Calculated properties

CaMg3Al8 [P3m1, trigonal]; r2SCAN; reflectivity at 450 nm 79 %; reflectivity at 550 nm 78 %; reflectivity at 633 nm 78 %; reflectivity at 650 nm 78 %
Mg2Co5AlB2 [P4/mbm]; r2SCAN; reflectivity at 450 nm 46 %; reflectivity at 550 nm 47 %; reflectivity at 633 nm 50 %; reflectivity at 650 nm 50 %
Ca2AgZn2P3 [P6_3/mmc, hexagonal]; r2SCAN; reflectivity at 450 nm 45 %; reflectivity at 550 nm 37 %; reflectivity at 633 nm 35 %; reflectivity at 650 nm 34 %
Ti5Ru4Pd [P4/mmm, tetragonal]; r2SCAN; reflectivity at 450 nm 59 %; reflectivity at 550 nm 55 %; reflectivity at 633 nm 55 %; reflectivity at 650 nm 55 %
CoRhGa2 [Fm-3m]; r2SCAN; reflectivity at 450 nm 47 %; reflectivity at 550 nm 52 %; reflectivity at 633 nm 58 %; reflectivity at 650 nm 59 %
Ca2Ni4Ge3Sb [P-4m2, tetragonal]; r2SCAN; reflectivity at 450 nm 35 %; reflectivity at 550 nm 50 %; reflectivity at 633 nm 56 %; reflectivity at 650 nm 57 %
Y8P3Te3S [R-3m, rhombohedral]; r2SCAN+rVV10; reflectivity at 450 nm 29 %; reflectivity at 550 nm 28 %; reflectivity at 633 nm 29 %; reflectivity at 650 nm 31 %
Ba2Pd2Zn15 [R-3m, rhombohedral]; r2SCAN; reflectivity at 450 nm 64 %; reflectivity at 550 nm 69 %; reflectivity at 633 nm 67 %; reflectivity at 650 nm 68 %
Sc3Ru [Immm, orthorhombic]; r2SCAN; reflectivity at 450 nm 47 %; reflectivity at 550 nm 49 %; reflectivity at 633 nm 45 %; reflectivity at 650 nm 46 %
Ir6InB5 [C2/m]; r2SCAN; reflectivity at 450 nm 47 %; reflectivity at 550 nm 50 %; reflectivity at 633 nm 51 %; reflectivity at 650 nm 51 %
Sc2Zr3NbN6 [C2/m]; r2SCAN; reflectivity at 450 nm 52 %; reflectivity at 550 nm 80 %; reflectivity at 633 nm 84 %; reflectivity at 650 nm 85 %
Rh3InGa2 [P4/mmm, tetragonal]; r2SCAN; reflectivity at 450 nm 47 %; reflectivity at 550 nm 48 %; reflectivity at 633 nm 49 %; reflectivity at 650 nm 50 %
BaMg4In [Cmcm, orthorhombic]; r2SCAN; reflectivity at 450 nm 65 %; reflectivity at 550 nm 64 %; reflectivity at 633 nm 60 %; reflectivity at 650 nm 60 %
BaCaCu2 [Amm2, orthorhombic]; r2SCAN; reflectivity at 450 nm 44 %; reflectivity at 550 nm 59 %; reflectivity at 633 nm 65 %; reflectivity at 650 nm 66 %
EuIr4B4 [P4_2/n, tetragonal]; r2SCAN; reflectivity at 450 nm 44 %; reflectivity at 550 nm 47 %; reflectivity at 633 nm 45 %; reflectivity at 650 nm 45 %
Bi3ScO7 [C222_1, orthorhombic]; r2SCAN; reflectivity at 450 nm 15 %; reflectivity at 550 nm 20 %; reflectivity at 633 nm 20 %; reflectivity at 650 nm 19 %
YTe2S [Cmcm, orthorhombic]; r2SCAN+rVV10; reflectivity at 450 nm 47 %; reflectivity at 550 nm 54 %; reflectivity at 633 nm 69 %; reflectivity at 650 nm 70 %
La3SeS2 [P-3m1, trigonal]; r2SCAN+rVV10; reflectivity at 450 nm 22 %; reflectivity at 550 nm 22 %; reflectivity at 633 nm 58 %; reflectivity at 650 nm 63 %
Cu2As [P4/nmm]; r2SCAN; reflectivity at 450 nm 54 %; reflectivity at 550 nm 27 %; reflectivity at 633 nm 50 %; reflectivity at 650 nm 55 %
La2MgAu3Ge4 [P-4m2, tetragonal]; r2SCAN; reflectivity at 450 nm 53 %; reflectivity at 550 nm 52 %; reflectivity at 633 nm 52 %; reflectivity at 650 nm 52 %
FeGaAl [Pmmm, orthorhombic]; r2SCAN; reflectivity at 450 nm 39 %; reflectivity at 550 nm 47 %; reflectivity at 633 nm 50 %; reflectivity at 650 nm 50 %
BaSr4Zn [P4/mmm, tetragonal]; r2SCAN; reflectivity at 450 nm 43 %; reflectivity at 550 nm 63 %; reflectivity at 633 nm 66 %; reflectivity at 650 nm 65 %
YbVO3 [P-1, triclinic]; r2SCAN+U; reflectivity at 450 nm 16 %; reflectivity at 550 nm 12 %; reflectivity at 633 nm 10 %; reflectivity at 650 nm 11 %
SrYAl6 [Pmm2, orthorhombic]; r2SCAN; reflectivity at 450 nm 64 %; reflectivity at 550 nm 65 %; reflectivity at 633 nm 65 %; reflectivity at 650 nm 64 %
LaGa2Ge [P4/mmm]; r2SCAN; reflectivity at 450 nm 72 %; reflectivity at 550 nm 75 %; reflectivity at 633 nm 72 %; reflectivity at 650 nm 71 %
SrAu9Zn3 [C2/m, monoclinic]; r2SCAN; reflectivity at 450 nm 63 %; reflectivity at 550 nm 72 %; reflectivity at 633 nm 75 %; reflectivity at 650 nm 75 %
Zr2PdSi2 [C2/m, monoclinic]; r2SCAN; reflectivity at 450 nm 45 %; reflectivity at 550 nm 50 %; reflectivity at 633 nm 52 %; reflectivity at 650 nm 52 %
TiNiRuPt [Pmmm, orthorhombic]; r2SCAN; reflectivity at 450 nm 64 %; reflectivity at 550 nm 66 %; reflectivity at 633 nm 63 %; reflectivity at 650 nm 63 %
KHPo [Pm, monoclinic]; r2SCAN+rVV10; reflectivity at 450 nm 26 %; reflectivity at 550 nm 39 %; reflectivity at 633 nm 39 %; reflectivity at 650 nm 39 %
CaIn8 [I4/mmm, tetragonal]; r2SCAN; reflectivity at 450 nm 87 %; reflectivity at 550 nm 87 %; reflectivity at 633 nm 86 %; reflectivity at 650 nm 86 %
Ca2YPt7P3 [I-4m2, tetragonal]; r2SCAN; reflectivity at 450 nm 46 %; reflectivity at 550 nm 52 %; reflectivity at 633 nm 53 %; reflectivity at 650 nm 54 %
CrMn2Ni [P4/mmm, tetragonal]; r2SCAN; reflectivity at 450 nm 46 %; reflectivity at 550 nm 43 %; reflectivity at 633 nm 45 %; reflectivity at 650 nm 46 %